Simulation summary

According to r²SCAN+rVV10, the reaction SiH2CH3* → SiH2* + CH3* (decomposition of an adsorbed fragment; the group's CH3 moves to a surface Ge atom that is two bonds from its site, and its Si atom bonds to a surface Ge atom that is two bonds from its site) at the two atoms of one dimer (Ge-SiH2CH3 and Ge-H) on otherwise clean Ge(001)-2×1 (2.56 nm² cell) (remark: a state with two lone dangling bonds may have a lower, spin-polarized form) has a r(C-Ge), bond formed, in the product geometry of 1.97 Å and a r(Si-Ge), bond formed, in the product geometry of 2.46 Å. At the r²SCAN+rVV10 level, the reaction C2H2(g) → C2H2* (addition to dangling bonds; one C atom bonds to each site) at two top atoms that surface each other across a trough (bare Ge and bare Ge) on otherwise hydrogen-covered silicon (110) surface (1.25 nm² cell) shows a newly formed C-Ge bond length in the product (shorter of two) of 1.97 Å and a longer of the two new C-Ge bond distances in the product of 1.97 Å.